Simulation summary

Crystal & Symmetry & Functional & Remark & Result \\
\hline
Fr3HBrCl & C2/m & GGA-PBEsol & doubtful & reciprocal of the direction-averaged inverse hole effective mass 5.297 mₑ \\
Cu$_{2}$TiTe$_{3}$ (copper titanium telluride) & Imm2, orthorhombic & HSE & doubtful & reciprocal of the direction-averaged inverse hole effective mass 0.506 mₑ \\
Ba$_{2}$SCl$_{2}$ & P$\bar{3}$m1, trigonal & TASK & doubtful & reciprocal of the direction-averaged inverse hole effective mass 4.866 mₑ \\
Mg$_{3}$InAlS$_{6}$ (magnesium indium aluminum sulfide) & R3m, rhombohedral & rVV10 & - & reciprocal of the direction-averaged inverse hole effective mass 0.706 mₑ; Voigt–Reuss–Hill shear modulus 15.70 GPa; aggregate Young's modulus Y (VRH) 43.11 GPa; elastic stiffness constant C$_{11}$ 77.05 GPa; elastic stiffness constant C$_{12}$ 47.46 GPa \\
TiSrP2O8 & P-3, trigonal & GGA-PBEsol & - & reciprocal of the direction-averaged inverse hole effective mass 1.898 mₑ; Voigt–Reuss–Hill shear modulus 32.30 GPa; aggregate Young's modulus Y (VRH) 78.09 GPa; elastic stiffness constant C$_{11}$ 85.22 GPa; elastic stiffness constant C$_{12}$ 2.19 GPa \\
kesterite ZnAg$_{2}$SiSe$_{4}$ & - & HSE & doubtful & reciprocal of the direction-averaged inverse hole effective mass 0.831 mₑ \\
Hf$_{3}$TiRh$_{4}$P$_{4}$ (hafnium titanium rhodium phosphide) & P$\bar{4}$3m, cubic & r²SCAN & - & reciprocal of the direction-averaged inverse hole effective mass 0.358 mₑ \\
Mg$_{2}$CdZn$_{2}$S$_{5}$ (magnesium cadmium zinc sulfide) & R3m, rhombohedral & GGA-PBEsol & - & reciprocal of the direction-averaged inverse hole effective mass 0.582 mₑ; Voigt–Reuss–Hill shear modulus 21.73 GPa; aggregate Young's modulus Y (VRH) 58.65 GPa; elastic stiffness constant C$_{11}$ 95.89 GPa; elastic stiffness constant C$_{12}$ 51.60 GPa \\
CaGeIn$_{4}$O$_{8}$ & R3m, rhombohedral & AM05 & - & reciprocal of the direction-averaged inverse hole effective mass 2.282 mₑ \\
YInGaAlSb4 & Pm & r2SCAN+D3(BJ) & - & reciprocal of the direction-averaged inverse hole effective mass 0.719 mₑ \\
InZn$_{2}$PN$_{4}$ & I$\bar{4}$, tetragonal & r²SCAN & doubtful & reciprocal of the direction-averaged inverse hole effective mass 0.969 mₑ \\
Mg2VI6 & P-31m & vdW-DF2 & doubtful & reciprocal of the direction-averaged inverse hole effective mass 2.754 mₑ \\
BaAg$_{2}$HfS$_{4}$ (barium silver hafnium sulfide) & I222, orthorhombic & r²SCAN & - & reciprocal of the direction-averaged inverse hole effective mass 0.439 mₑ; Voigt–Reuss–Hill shear modulus 13.63 GPa; aggregate Young's modulus Y (VRH) 36.52 GPa; maximum zone-centre phonon frequency ω$_{max}$ of the modelled cell 363.8 cm⁻¹; Poisson's ratio (Hill) 0.340; longitudinal sound velocity v$_{l}$ (polycrystalline) 3.222 km s⁻¹ \\
MgZnCd2S2Se2 & Pm & GGA-PBEsol & - & reciprocal of the direction-averaged inverse hole effective mass 0.309 mₑ; Voigt–Reuss–Hill shear modulus 18.93 GPa; aggregate Young's modulus Y (VRH) 51.18 GPa; maximum zone-centre phonon frequency ω$_{max}$ of the modelled cell 343.1 cm⁻¹; formation energy referenced to the Pm phases of MgCd$_{3}$S$_{2}$Se$_{2}$ and MgZn$_{3}$S$_{2}$Se$_{2}$ 12.74 meV atom⁻¹; Poisson's ratio (Hill) 0.352 \\
WMoNaK$_{3}$O$_{8}$ & P3m1, trigonal & r²SCAN & doubtful & reciprocal of the direction-averaged inverse hole effective mass 3.295 mₑ \\
CsLiSe (cesium lithium selenide) & P4/nmm, tetragonal & rSCAN & - & reciprocal of the direction-averaged inverse hole effective mass 1.025 mₑ; Voigt–Reuss–Hill shear modulus 12.48 GPa; aggregate Young's modulus Y (VRH) 31.03 GPa; elastic stiffness constant C$_{11}$ 39.05 GPa; elastic stiffness constant C$_{12}$ 11.06 GPa \\